Computed values

ωB97M-V/C-PCM//B3LYP-D4 with no outer waters and a literature proton hydration energy gives the aqueous half-reaction [MoO(H2O)5]²⁺ + e⁻ ⇌ [Mo(OH)2(H2O)4]⁺ (remark: the same calculation in ωB97M-V/SMD missed its lab check) an E°_red (vs. SHE) of 0.11 V.
r²SCAN-D4/SMD//B3LYP-D4 with 12 explicit outer waters gives the aqueous half-reaction [AsO3(OH)]²⁻ + 2 H⁺ + 2 e⁻ ⇌ [AsO2(OH)]²⁻ + H2O (remark: the method's mean absolute error on like measurements is 0.30 V) an E°_red (vs. SHE) of 0.06 V.
r²SCAN-D4/SMD//B3LYP-D4 with 12 explicit outer waters predicts that the aqueous half-reaction [Cu(C10H12N2O8)]²⁻ + H2O + e⁻ ⇌ [Cu(C10H12N2O8)(H2O)]³⁻ (ligand, in any protonation state: ethylenediaminetetraacetate) (remark: the method's mean absolute error on like measurements is 0.30 V) has an E°_red (vs. SHE) of -0.81 V.
ωB97M-V/SMD//B3LYP-D4 with 12 explicit outer waters gives the aqueous half-reaction [Co(NH3)5(H2O)]³⁺ + e⁻ ⇌ [Co(NH3)5(H2O)]²⁺ (remark: the method's mean absolute error on like measurements is 0.19 V) an E°_red (vs. SHE) of 0.50 V.
LC-ωPBE-D3(BJ)/SMD//B3LYP-D4 with no outer waters and a literature proton hydration energy gives the aqueous half-reaction [RuO2F2(H2O)] + H2O + 2 e⁻ ⇌ [RuF2(OH)4]²⁻ (remark: the same calculation in ωB97M-V/SMD missed its lab check; the method's mean absolute error on like measurements is 0.44 V) an E°_red (vs. SHE) of 1.01 V.
r²SCAN-D4/SMD//B3LYP-D4 with no outer waters gives the 1e⁻/1H⁺ reduction of [VOCl(H₂O)₄]⁺(aq) to [VCl(OH)(H₂O)₄]⁺(aq) (remark: the same calculation in ωB97M-V/SMD missed its lab check; the method's mean absolute error on like measurements is 0.26 V) an E°_red (vs. SHE) of 0.06 V.
LC-ωPBE-D3(BJ)/SMD//B3LYP-D4 with no outer waters and a literature proton hydration energy gives the aqueous half-reaction [Fe(CN)6]³⁻ + e⁻ ⇌ [Fe(CN)6]⁴⁻ (ligand, in any protonation state: cyanide) (remark: the same calculation in ωB97M-V/SMD missed its lab check; the method's mean absolute error on like measurements is 0.44 V; a species' energy may be somewhat high, as it was relaxed in another filling of its open shell) an E°_red (vs. SHE) of -0.16 V.
LC-ωPBE-D3(BJ)/SMD//B3LYP-D4 with no outer waters predicts that the aqueous half-reaction [MoCl(OH)4(H2O)]⁻ + H⁺ + e⁻ ⇌ [MoCl(OH)3(H2O)2]⁻ (remark: the same calculation in ωB97M-V/SMD missed its lab check; the method's mean absolute error on like measurements is 0.44 V; a structure keeps a stray imaginary mode) has an E°_red (vs. SHE) of -0.40 V.
ωB97M-V/C-PCM//B3LYP-D4 with no outer waters gives the aqueous half-reaction [Ir(OH)4(H2O)2] + H⁺ + e⁻ ⇌ [Ir(OH)3(H2O)3] (remark: the same calculation in ωB97M-V/SMD missed its lab check) an E°_red (vs. SHE) of 0.75 V.
ωB97M-V/SMD//B3LYP-D4 with 12 explicit outer waters predicts that the aqueous half-reaction [CrF(H2O)5]²⁺ + e⁻ ⇌ [CrF(H2O)5]⁺ (remark: the method's mean absolute error on like measurements is 0.19 V) has an E°_red (vs. SHE) of -0.46 V.
ωB97M-V/SMD//B3LYP-D4 with no outer waters and a literature proton hydration energy gives the aqueous half-reaction [Fe(NH3)6]³⁺ + e⁻ ⇌ [Fe(NH3)6]²⁺ (remark: this method missed its lab check; the method's mean absolute error on like measurements is 0.49 V) an E°_red (vs. SHE) of 0.97 V.
PBE0-D3(BJ)/SMD//B3LYP-D4 with no outer waters predicts that the aqueous half-reaction [MoF3(OH)2(H2O)]⁻ + H⁺ + e⁻ ⇌ [MoF3(OH)(H2O)2]⁻ (remark: the same calculation in ωB97M-V/SMD missed its lab check; the method's mean absolute error on like measurements is 0.38 V) has an E°_red (vs. SHE) of -0.47 V.
r²SCAN-D4/SMD//B3LYP-D4 with 12 explicit outer waters predicts that the aqueous half-reaction [MoOF(OH)4]²⁻ + H⁺ + e⁻ ⇌ [MoF(OH)5]²⁻ (remark: the method's mean absolute error on like measurements is 0.30 V) has an E°_red (vs. SHE) of -0.63 V.
ωB97M-V/C-PCM//B3LYP-D4 with no outer waters and a literature proton hydration energy predicts that the aqueous half-reaction [SnCl(H2O)5]³⁺ + 2 e⁻ ⇌ [SnCl(H2O)3]⁺ + 2 H2O (remark: the same calculation in ωB97M-V/SMD missed its lab check) has an E°_red (vs. SHE) of 1.69 V.
r²SCAN-D4/SMD//B3LYP-D4 with no outer waters gives the aqueous half-reaction [MoCl(OH)3(H2O)2] + H⁺ + e⁻ ⇌ [MoCl(OH)2(H2O)3] (remark: the same calculation in ωB97M-V/SMD missed its lab check; the method's mean absolute error on like measurements is 0.26 V) an E°_red (vs. SHE) of -0.66 V.
r²SCAN-D4/SMD//B3LYP-D4 with 12 explicit outer waters predicts that the 1e⁻/1H⁺ reduction of [V(OH)₂(H₂O)₄]⁺(aq) to [V(OH)(H₂O)₅]⁺(aq) (remark: the method's mean absolute error on like measurements is 0.30 V) has an E°_red (vs. SHE) of -0.59 V.
PBE0-D3(BJ)/SMD//B3LYP-D4 with 12 explicit outer waters gives the aqueous half-reaction [Ce(HO2)(H2O)7]³⁺ + e⁻ ⇌ [Ce(HO2)(H2O)6]²⁺ + H2O (ligand, in any protonation state: peroxide) (remark: the method's mean absolute error on like measurements is 0.19 V) an E°_red (vs. SHE) of 1.62 V.
r²SCAN-D4/SMD//B3LYP-D4 with no outer waters gives the aqueous half-reaction [RuF3(OH)(H2O)2] + H⁺ + e⁻ ⇌ [RuF3(H2O)3] (remark: the same calculation in ωB97M-V/SMD missed its lab check; the method's mean absolute error on like measurements is 0.26 V) an E°_red (vs. SHE) of 0.13 V.
ωB97M-V/C-PCM//B3LYP-D4 with no outer waters and a literature proton hydration energy gives the aqueous half-reaction [Mn(OH)3(H2O)3] + e⁻ ⇌ [Mn(OH)3(H2O)]⁻ + 2 H2O (remark: the same calculation in ωB97M-V/SMD missed its lab check) an E°_red (vs. SHE) of -0.12 V.
r²SCAN-D4/SMD//B3LYP-D4 with no outer waters and a literature proton hydration energy predicts that the aqueous half-reaction [Cu(CH2N5)(H2O)5]⁺ + e⁻ ⇌ [Cu(CH2N5)(H2O)] + 4 H2O (ligand, in any protonation state: 5-aminotetrazolate) (remark: the same calculation in ωB97M-V/SMD missed its lab check; the method's mean absolute error on like measurements is 0.26 V) has an E°_red (vs. SHE) of 0.42 V.
PBE0-D3(BJ)/SMD//B3LYP-D4 with 12 explicit outer waters predicts that the aqueous half-reaction [RuF(OH)3(H2O)2] + H⁺ + e⁻ ⇌ [RuF(OH)2(H2O)3] (remark: the method's mean absolute error on like measurements is 0.19 V) has an E°_red (vs. SHE) of 0.74 V.
ωB97M-V/SMD//B3LYP-D4 with 12 explicit outer waters gives the aqueous half-reaction [Fe(NH2OH)(H2O)5]³⁺ + e⁻ ⇌ [Fe(NH2OH)(H2O)5]²⁺ (ligand, in any protonation state: hydroxylamine) (remark: the method's mean absolute error on like measurements is 0.19 V) an E°_red (vs. SHE) of 1.02 V.
PBE0-D3(BJ)/SMD//B3LYP-D4 with 12 explicit outer waters predicts that the aqueous half-reaction [WO(OH)3(H2O)2] + e⁻ ⇌ [W(OH)5(H2O)]⁻ (remark: the method's mean absolute error on like measurements is 0.19 V) has an E°_red (vs. SHE) of -1.26 V.
ωB97M-V/C-PCM//B3LYP-D4 with no outer waters and a literature proton hydration energy gives the aqueous half-reaction [Co(H2PO4)(H2O)5]²⁺ + e⁻ ⇌ [Co(H2PO4)(H2O)5]⁺ (ligand, in any protonation state: phosphate) (remark: the same calculation in ωB97M-V/SMD missed its lab check) an E°_red (vs. SHE) of 2.85 V.
ωB97M-V/SMD//B3LYP-D4 with 12 explicit outer waters predicts that the aqueous half-reaction [VOF4(OH)]²⁻ + H⁺ + e⁻ ⇌ [VOF4(H2O)]²⁻ (remark: the method's mean absolute error on like measurements is 0.19 V) has an E°_red (vs. SHE) of 1.63 V.
PBE0-D3(BJ)/SMD//B3LYP-D4 with no outer waters and a literature proton hydration energy gives the aqueous half-reaction [VCl2(H2O)4]⁺ + e⁻ ⇌ [VCl2(H2O)4] (remark: the same calculation in ωB97M-V/SMD missed its lab check; the method's mean absolute error on like measurements is 0.38 V) an E°_red (vs. SHE) of 0.08 V.
ωB97M-V/C-PCM//B3LYP-D4 with no outer waters and a literature proton hydration energy gives the aqueous half-reaction [Cu(C5H7NO4)(H2O)3] + e⁻ ⇌ [Cu(C5H7NO4)(H2O)]⁻ + 2 H2O (ligand, in any protonation state: L-glutamate) (remark: the same calculation in ωB97M-V/SMD missed its lab check) an E°_red (vs. SHE) of 0.07 V.
ωB97M-V/SMD//B3LYP-D4 with 12 explicit outer waters gives the aqueous half-reaction [CrO2F2(OH)]⁻ + H2O + 3 H⁺ + 3 e⁻ ⇌ [CrF2(OH)2(H2O)2]⁻ (remark: the method's mean absolute error on like measurements is 0.19 V) an E°_red (vs. SHE) of 1.88 V.
PBE0-D3(BJ)/SMD//B3LYP-D4 with 12 explicit outer waters gives the aqueous half-reaction [CoCl4(H2O)2]⁻ + e⁻ ⇌ [CoCl4]²⁻ + 2 H2O (remark: the method's mean absolute error on like measurements is 0.19 V; a closed shell was kept, though an open one is lower) an E°_red (vs. SHE) of 2.19 V.
ωB97M-V/C-PCM//B3LYP-D4 with no outer waters gives the aqueous half-reaction [Pd(OH)6]²⁻ + 2 H⁺ + 2 e⁻ ⇌ [Pd(OH)4]²⁻ + 2 H2O (remark: the same calculation in ωB97M-V/SMD missed its lab check) an E°_red (vs. SHE) of 1.37 V.
PBE0-D3(BJ)/SMD//B3LYP-D4 with no outer waters and a literature proton hydration energy predicts that the aqueous half-reaction [Cu(C6H5O7)(H2O)3]⁻ + e⁻ ⇌ [Cu(C6H5O7)(H2O)]²⁻ + 2 H2O (ligand, in any protonation state: citrate) (remark: the same calculation in ωB97M-V/SMD missed its lab check; the method's mean absolute error on like measurements is 0.38 V) has an E°_red (vs. SHE) of -0.12 V.
LC-ωPBE-D3(BJ)/SMD//B3LYP-D4 with no outer waters and a literature proton hydration energy gives the aqueous half-reaction [Co(C2H3N3)(H2O)5]³⁺ + e⁻ ⇌ [Co(C2H3N3)(H2O)5]²⁺ (ligand, in any protonation state: 1,2,4-triazole) (remark: the same calculation in ωB97M-V/SMD missed its lab check; the method's mean absolute error on like measurements is 0.44 V) an E°_red (vs. SHE) of 2.38 V.